compound & system & theory & remark & a$_{iso}$(¹⁴N) [MHz] & ¹⁴N dipolar HFCC A$_{dip}$ (A∥ = A$_{iso}$ + 2A_dip) [MHz] & ¹⁴N nuclear quadrupole coupling constant [MHz] & quadrupole asymmetry parameter & N↑ − N↓ in the atom's Voronoi cell [electrons] & local s-channel spin population (PAW-sphere projection) [electrons] \\
\hline
β-Si$_3$N$_4$ & germanium-on-silicon substitution (Ge$_{\mathrm{Si}}$), charge -1, spin 1/2, about Cs symmetry, nucleus: N with 3 Si at 1.74 Å, 3.0 Å from the atom with the most spin & HSE06 & this charge is never the stable one & 4.25 & 0.88 & -2.32 & 0.10 & 0.036 & 0.001 \\